[PBEsol] AgPd5Cd2 (space group #139): cell volume per atom = 16 Å3/atom
[vdW-DF3-opt1] V3Mo3Si2 (space group #155): DOS near E_F (about ±0.2 eV) = 0.421 states/eV per atom
[LDA] CoNi3 (space group #187), +1.5% biaxial strain parallel to (0001): cell volume per atom = 10 Å3/atom
[r2SCAN] Pt5AgSi (space group #123): elastic constant C33 = 282.7 GPa, elastic constant C44 = 59.90 GPa, VRH Poisson's ratio = 0.367, polycrystalline longitudinal sound velocity = 4.229 km s⁻¹, shear sound speed (polycrystalline) = 1.936 km s⁻¹, Debye characteristic temperature from elastic data = 259.8 K
[PET-OMat-S (machine-learned potential)] Co5Al4Si (space group #123): lowest optical-branch frequency at the BZ center (negative for an imaginary mode) = 99.46 cm⁻¹
[r2SCAN] HfTa2CrC4 (space group C2/m): magnetic moment = 0.3 μB/atom
[r2SCAN] ReCoIn (space group I4mm): bulk elastic modulus = 193 GPa
[r2SCAN] Hf2PdNi3Al2 (space group #156), [11-20] axis strained uniaxially by -1.5%: mean transverse normal strain = 0.507 %
[B3PW91] Cs2PbF2Br4 (space group #12), in the unit cell of Cs2SnF2Br4: calculated bandgap = 2.7 eV
[GAM] BaLaNiAsO6 (space group #8): largest local magnetic moment (spin contribution) = 1.519 μB
[PET-OMat-S+D3(BJ) (machine-learned potential)] Ga2TeSe (space group #187): cell volume per atom = 27 Å3/atom
[OFR2] Ca2CrSbO6 (space group C2/m) (remark: doubtful: it includes the strain energy of another functional's geometry): formation energy from the elements = -2.4 eV per atom
[MS-PBEl] Ga2Te5 (space group #87), [100] axis strained uniaxially by +3% (remark: doubtful): hole effective mass (harmonic mean over directions) = 0.430 m_e
[OFR2] MnCo2In (space group #225): magnetic moment = 1.1 μB/atom
[LDA] layered perovskite Sr2TiO4, +0.5% biaxial strain parallel to (001): hole effective mass (harmonic mean over directions) = 1.476 m_e
[LDA] MnFeRhGe (space group F-43m), -2.4% biaxial strain in the (111) plane: DOS near E_F (about ±0.2 eV) = 0.615 states/eV per atom, average band velocity magnitude at E_F = 1.769 10⁵ m/s, spin polarisation in the vicinity of the Fermi level = 92.93 %, largest local magnetic moment (spin contribution) = 2.802 μB, magnetocrystalline anisotropy per atom (positive favours an easy axis over an easy plane) = -0.035 meV per atom, E_MCA/V (easy axis positive) = -0.474 MJ/m³